* RbNa2As (Fm-3m): vdW-DF3-opt1 bulk modulus 23 GPa